First-principles data

| crystal | symmetry | case | functional | remark | result |
|---|---|---|---|---|---|
| ordered Sc$_{0.125}$Al$_{0.875}$N | No. 8 | B substitutional on N, an ordered alloy, on the 2a site with 4 Al neighbours at a mean 1.94 Å | DD-RSH-CAM | - | emission FWHM at 300 K for hole capture in charge state -1 0.58 eV |
| elemental silicon | No. 227 | in tension along [111], other stresses relaxed | GGA-PBEsol | - | true stress at 1% elongation 1.74 GPa; true stress at 2.5% elongation 4.29 GPa; true stress at 5% elongation 8.33 GPa; true stress at 7.5% elongation 12.0 GPa; true stress at 10% elongation 15.2 GPa; true stress at 12.5% elongation 17.7 GPa |
| a-In-Ga-O (cation ratio In:Ga = 1:1) | - | O atom (bonded to 2 In and 1 Ga; 3.06 Å from the defect) at interstitial H (charge -1; as a hydroxyl; nearest metals Ga at 2.4 Å, In at 2.6 Å, In at 2.7 Å, Ga at 2.8 Å and Ga at 2.9 Å) | HSE06 on r2SCAN geometries | such values missed their lab check; a learned potential made the glass; the structure isn't a minimum in HSE06; metals trap two of the electrons, and in HSE06 such forms are almost never as stable as charge +1; includes a lasting rearrangement of the glass | ¹⁷O quadrupole coupling C_Q (eQV_zz/h) 5.30 MHz |
| the gas-phase dissociative ionization e⁻ + MgCl(NMe2) → MgCl + NMe2⁺ + 2 e⁻ | - | - | PBE0-D3(BJ)//ωB97X-D3(BJ) | not checked against measurements; a ground state's spin is unsure; the ion is taken intact, though it has a lower isomer | thermochemical reaction threshold ΔE(0 K) 11.31 eV |
| bare WC(0001), ending in W | - | reaction [C6H5N]H* + Ru(EtCp)2 → [C6H5N]Ru(EtCp)* + EtCpH (Ru(EtCp)2 = bis(ethylcyclopentadienyl)ruthenium) at a full inhibitor layer of aniline (bound by aniline → C6H6N* + ½ H2; 3.4 per nm²), 0.88 nm² cell, gas at 10 Pa | transition-state theory on r2SCAN+rVV10 | not checked against measurements; crowded by its periodic images; with estimated vibrations | log10 of the forward prefactor in s⁻¹ at 250 °C, with the adsorbed state as the initial state 13.4; log10(k/s⁻¹) from the adsorbed state at 250 °C -5.8 |
| OH-terminated α-cristobalite SiO$_2$(101) bearing 4.9 single Si–OH groups per square nanometer | - | C atom (in C9H24HfN3; bonded to 3 H and C; one of 3 alike) of the adsorbed product of the step O-H* + Hf(NEtMe)4 → O-Hf(NEtMe)3* + HNEtMe, coverage 0.61 per nm² | HSE06 ΔSCF on r2SCAN+rVV10 geometries | its lab check passed, but had no case like this; the product may have lower forms | C 1s XPS peak position on a binding-energy scale zeroed at the adsorbate-free surface's vacuum level and calibrated with one measured line 289.92 eV |
| atomic N on the stepped Ir(211) surface | - | 1.4 N atoms/nm², most stable site | r2SCAN+rVV10 on rescaled rev-vdW-DF2 geometries | the same calculation in rev-vdW-DF2 missed its lab check on pure metals | binding energy of N to the surface with respect to gaseous NH$_3$ minus 3/2 H$_2$ (negative when exothermic) 0.26 eV |
| 4H-SiC | P63mc | S on C's site, 4H polytype, hexagonal (h) C site, charge +2, no free-carrier scattering, 1e20 defects/cm³, averaged over directions | HSE06 (partly with r2SCAN force constants) + T-matrix and Boltzmann transport | the same calculation in r2SCAN missed its lab check on dopants that give free carriers; the defect's scattering is probably a little low | LTC at 300 K with the defect modelled solely by changes in interatomic force constants 357 W m-1 K-1 |
| CaF2-type nickel disilicide | - | B substitutional on Si | GGA-PBEsol | not checked against measurements | formation energy change ΔE$_{form}$ for a -1.5% hydrostatic change in cell volume -128 meV; formation energy change ΔE$_{form}$ for a +1.5% hydrostatic change in cell volume 122 meV; strain-induced change in formation energy, (001) biaxial strain of -2% -124 meV; strain-induced change in formation energy, (001) biaxial strain of +2% 81 meV; formation energy relative to the unstrained crystal at -1% strain under [100] uniaxial stress -14 meV; formation energy relative to the unstrained crystal at +1% strain under [100] uniaxial stress 13 meV |
| a-InGaZnO$_4$ obtained at a quenching rate of 3 K ps⁻¹ | - | Ga atom (bonded to 4 O at 1.80 to 1.89 Å), defect-free, quenched sample 1 | HSE06 on r2SCAN geometries | such values missed their lab check; a learned potential made the glass | C_Q(⁷¹Ga) -27.2 MHz |
| the gas-phase dissociation TiCl(OMe)⁺ → TiCl + OCH3⁺ (rearranged) | - | - | ωB97M-V//ωB97X-D3(BJ) | not checked against measurements | dissociation energy (T = 0 K) 4.77 eV |
| formation of the In(PH$_3$)⁺/Cl⁻ ion pair in electron collisions with free InCl(PH$_3$) molecules | - | - | B2GP-PLYP-D3(BJ)//ωB97X-D3(BJ) | not checked against measurements | thermochemical reaction threshold ΔE(0 K) 6.09 eV |
| the first transition state in the aqueous cleavage of the Si-O bond of SiF3-OSiF3 (a cluster model of SiO2) by HF with H3O⁺ | - | 3 further explicit waters, etchant at 1 mol/L, its parts already together, associative path; at this point: Si-F forms and H transfer | B3LYP-D4/C-PCM | - | Si–O distance to the leaving group 1.619 Å; imaginary frequency magnitude 139 cm⁻¹; silicon–fluorine separation along the forming bond 2.319 Å; forming bond–leaving group bond angle 77 ° |
| added carbon atom in amorphous Ta$_{36}$Si$_{14}$N$_{50}$ | - | mean over cells, without zero-point energy | r²SCAN | not checked against measurements; the glass itself settled at a site, which makes this unsure; a learned potential made the glass | solution energy at the most stable site (per atom, from diamond) 0.10 eV |
| gaseous ZrCl2I | - | name: dichloroiodozirconium | B2GP-PLYP-D3(BJ)//ωB97X-D3(BJ) | not checked against measurements | ionization energy (adiabatic) 7.61 eV |
| regular Hf-O bond near the interface of orthorhombic Hf0.5Zr0.5O2(100) on amorphous SiO2 | - | 0.2 Å into the orthorhombic Hf0.5Zr0.5O2 from interface 1, total charge 0, reaction: among the atoms of Hf-O + H2O, a step that breaks Hf-O, O-Si and O-H and forms O-H | r²SCAN | one path at one site in one model; a more direct path may be much lower; not checked against measurements | energy barrier from the initial state to the transition state 0.97 eV; reverse barrier 0.75 eV |